cubic NiPt2 in Fm-3m, no. 225 by TPSS => density of states within about 0.2 eV of the Fermi level 1.037 states/eV per atom, spin polarisation near the Fermi level -41.27 %, largest spin moment on one atom 0.939 μB
MnP-type PdSn, (100)-plane biaxial strain: -1% by PBEsol => density of states within about 0.2 eV of the Fermi level 0.233 states/eV per atom, mean in-plane stress, positive in tension -1.193 GPa
orthorhombic TaMoCo2 in Cmmm, no. 65, [001], [100] shear strain component = +3.6% by revTPSS (remark: doubtful: the k-mesh, or the interpolation on it, may be too coarse) => density of states within about 0.2 eV of the Fermi level 0.902 states/eV per atom, mean Fermi velocity 4.051 10⁵ m/s
TiTaO4 in Cmmm by PBEsol => density of states within about 0.2 eV of the Fermi level 0.544 states/eV per atom, spin polarisation near the Fermi level 42.65 %, largest spin moment on one atom 0.387 μB
TaNbC in P3m1, +1.5% biaxial strain in the (10-10) plane by LDA (remark: doubtful: the k-mesh, or the interpolation on it, may be too coarse) => density of states within about 0.2 eV of the Fermi level 0.289 states/eV per atom
hexagonal Ru5Pt in P-6m2, no. 187 by PBEsol => density of states within about 0.2 eV of the Fermi level 0.906 states/eV per atom, shear modulus (Hill average) 170.9 GPa, Young's modulus (Hill average) 438.1 GPa, elastic constant C11 592.0 GPa, elastic constant C12 208.7 GPa, elastic constant C13 200.6 GPa
rock-salt hafnium(IV) carbide, [001], [110] shear strain component = +3.38% by vdW-DF2 => density of states within about 0.2 eV of the Fermi level 0.144 states/eV per atom, energy relative to the unstrained cell 7.748 meV/atom, shear stress 5.515 GPa
cubic titanium(IV) carbide in Fm-3m, no. 225, lattice fixed to that of HfC by PBEsol => density of states within about 0.2 eV of the Fermi level 0.176 states/eV per atom, mean Fermi velocity 5.328 10⁵ m/s
hexagonal TaInSe2 in P-6m2, no. 187, [0001], [1-100] shear strain component = +4.5% by optB88-vdW => density of states within about 0.2 eV of the Fermi level 0.447 states/eV per atom, mean Fermi velocity 4.451 10⁵ m/s, energy relative to the unstrained cell 0.712 meV/atom, shear stress 0.192 GPa
SbTe4 in P4/mcc, -2.25% biaxial strain in the (001) plane, other dimensions held by PBE (remark: doubtful) => density of states within about 0.2 eV of the Fermi level 0.309 states/eV per atom, energy relative to the unstrained cell 10.25 meV/atom
cubic TaPd5 in F-43m, no. 216 by PBEsol => density of states within about 0.2 eV of the Fermi level 0.481 states/eV per atom
β-nickel sulphide by PBE => density of states within about 0.2 eV of the Fermi level 0.514 states/eV per atom, energy relative to the P-3m1 structure -93.27 meV/atom
tetragonal Ba2TiTaO6 in P4/mmm, no. 123, (001)-plane biaxial strain: -1% by RPBE => density of states within about 0.2 eV of the Fermi level 0.238 states/eV per atom
HfZr3N4 in Pm-3m by PBEsol => density of states within about 0.2 eV of the Fermi level 0.326 states/eV per atom
GdB6 in Pm-3m by PBEsol (remark: doubtful) => density of states within about 0.2 eV of the Fermi level 0.257 states/eV per atom, spin polarisation near the Fermi level -65.22 %
copper, at a pressure of 8 GPa by r2SCAN+D3(BJ) => density of states within about 0.2 eV of the Fermi level 0.273 states/eV per atom, mean Fermi velocity 11.71 10⁵ m/s
tetragonal HoOs2Sn2 in I4/mmm, no. 139, at a pressure of 1 GPa by PBEsol (remark: doubtful) => density of states within about 0.2 eV of the Fermi level 1.487 states/eV per atom, spin polarisation near the Fermi level -46.26 %
orthorhombic WZrSi2 in Pmc21, no. 26 by PBE => density of states within about 0.2 eV of the Fermi level 0.682 states/eV per atom
WMo2ReS8, 2D form, biaxially strained in plane by +1.2% by PBE => density of states within about 0.2 eV of the Fermi level 0.338 states/eV per atom, energy relative to the unstrained cell 3.079 meV/atom, mean in-plane stress, positive in tension 1.476 N/m
orthorhombic ZrPtGe2 in Pmc21, no. 26 by LDA (VWN) => density of states within about 0.2 eV of the Fermi level 0.499 states/eV per atom
orthorhombic Co2NiAgAl4 in Pmmm, no. 47, uniaxial strain ε = -0.5% along [100] by PBEsol => density of states within about 0.2 eV of the Fermi level 0.435 states/eV per atom, spin polarisation near the Fermi level 4.26 %, largest spin moment on one atom 0.481 μB, energy relative to the unstrained cell 0.138 meV/atom, uniaxial stress, positive in tension -0.605 GPa
cubic titanium(II) hydride by PBE (remark: doubtful: the average over energy may be far from the value at the Fermi level itself, and can even change the other way) => density of states within about 0.2 eV of the Fermi level 0.582 states/eV per atom
β-brass (CuZn) in Pm-3m, no. 221 by LDA => density of states within about 0.2 eV of the Fermi level 0.244 states/eV per atom, mean Fermi velocity 13.57 10⁵ m/s
tetragonal BaCo2As2 in I4/mmm, no. 139 by PBE => density of states within about 0.2 eV of the Fermi level 0.895 states/eV per atom, spin polarisation near the Fermi level 19.77 %, largest spin moment on one atom 0.178 μB
hexagonal elemental thallium in P63/mmc, no. 194, at a pressure of 3 GPa by r²SCAN => density of states within about 0.2 eV of the Fermi level 0.399 states/eV per atom, mean Fermi velocity 11.91 10⁵ m/s
rhombohedral AuAl in R-3m, no. 166 by SCAN => density of states within about 0.2 eV of the Fermi level 0.325 states/eV per atom, mean Fermi velocity 11.20 10⁵ m/s
monoclinic ordered W0.5Mo0.5CO in Cm, no. 8 by LDA => density of states within about 0.2 eV of the Fermi level 0.303 states/eV per atom
hexagonal TaWSe2Te2 in P-6m2, no. 187, -3% axial strain along [1-100] at fixed cross-section by revTPSS => density of states within about 0.2 eV of the Fermi level 0.547 states/eV per atom
trigonal In3NPAs in P3m1, no. 156 by PBEsol => density of states within about 0.2 eV of the Fermi level 0.121 states/eV per atom
tetragonal NiCoSi2 in P4/mmm, no. 123 by PBE => density of states within about 0.2 eV of the Fermi level 0.562 states/eV per atom, mean Fermi velocity 3.926 10⁵ m/s
orthorhombic Zr2V3W4Mo in Cmm2, no. 35, +3% axial strain along [010] at fixed cross-section by r²SCAN => density of states within about 0.2 eV of the Fermi level 0.921 states/eV per atom, energy relative to the unstrained cell 12.84 meV/atom, uniaxial stress, positive in tension 8.679 GPa
SrTl in Pm-3m, on the lattice of SrCd by r²SCAN => density of states within about 0.2 eV of the Fermi level 0.534 states/eV per atom, mean Fermi velocity 8.476 10⁵ m/s